Simulation summary

At the DFT-PBEsol level, the (001) surface of Nb11W (space group Immm) (4.9 Å film) shows a work function of 3.73 eV.

According to rev-vdW-DF2, the (110) surface of Hf4C3N (space group P4/mmm) (4.6 Å film) has a work function of 3.10 eV.

According to DFT-HSE06, a (001) film of Pd4Au3 (about 10 Å thick ({110} on the underlying cubic axes)) has a work function of 4.88 eV.

At the DFT-PBEsol level, a (010)-oriented Nb₅Cr surface (space group Cmmm) (13.4 Å thick) shows a work function of 4.60 eV.

At the DFT-r2SCAN level, the (100) surface of Pd4AgSn (space group C2/m) (16.8 Å film) shows a work function of 4.45 eV.

According to DFT-PBEsol, a neutral sulfur vacancy (site 2 of 4) in a sheet of Hf₃Ti₂S₄Se₆ (30-atom host supercell) has a work function of 5.06 eV.

According to DFT-HSE06, a (100) film of LuZnSn2 (about 8 Å thick) has a work function of 3.94 eV.

At the DFT-r2SCAN level, the (10-10) surface of Y2FeCo3 (space group P63/mmc) (8.8 Å film) shows a work function of 2.79 eV.

At the DFT-HSE06 level, a (112̄0)-oriented Zr₂Pd₃NiAl₂ surface (space group P3m1) (10.5 Å thick) shows a work function of 4.26 eV.

According to vdW-DF3-opt1, a (101̄0)-oriented La₃In₂Ge surface (space group P3̄m1) (4.7 Å thick) has a work function of 3.39 eV.

According to HISS, a slab cut parallel to the (110) plane of SrCaAuAg (t ≈ 8 Å, outermost Ag atoms replaced with Zn) has a work function of 2.74 eV.

In experiments on NiSi (Pnma), the work function is 4.84 eV (approximate value). According to BLYP, a (001)-oriented B20 NiSi surface (space group P2₁3) (4.5 Å thick) (remark: doubtful) has a work function of 4.24 eV.